Calculated properties

Q: What does GGA-PBEsol give for FeOs2RuAl8 (Pm)?
A: The formation enthalpy is -0.43 eV/atom.

Task: estimate the HSE result for BiInAu4 (Cmcm) (remark: doubtful: it relaxed to a cell whose proportions differ from the given one's by over 8%).
Answer: formation enthalpy -0.04 eV/atom

Q: What does LAK give for AlZrHf4 (P-6) (remark: doubtful: it includes the strain energy of another functional's geometry)?
A: The formation enthalpy is -0.09 eV/atom.

Q: What does GGA-PBEsol give for Al6CoRu5 (Cmmm)?
A: The formation enthalpy is -0.63 eV/atom.

Task: estimate the HSE result for Sr2SiF8 (C2/m).
Answer: formation enthalpy -3.76 eV/atom

Task: estimate the rVV10 result for MoZrTe4 (Cm).
Answer: formation enthalpy -0.39 eV/atom

Task: estimate the BEEF-vdW result for Zr3NbTe8 (R-3m).
Answer: formation enthalpy -0.73 eV/atom

Q: What does GAM give for CoWGe2Si2 (P4/mmm)?
A: The formation enthalpy is -0.45 eV/atom.

Task: estimate the PET-OMat-S (machine-learned potential) result for Pd4Ge4Se3S (P1).
Answer: formation enthalpy -0.41 eV/atom

Experimentally, Cu3Si (phase not stated) has a formation enthalpy of -13.6 kJ/mol.
Task: estimate the BEEF-vdW result for Cu3Si (P63/mmc) (remark: doubtful: it includes the strain energy of another functional's geometry).
Answer: formation enthalpy -0.01 eV/atom

Task: estimate the r²SCAN result for Ag4TeO4S (P213).
Answer: formation enthalpy -0.76 eV/atom

Task: estimate the PET-OMat-S (machine-learned potential) result for Sn3GeSi9C (Cm).
Answer: formation enthalpy 0.22 eV/atom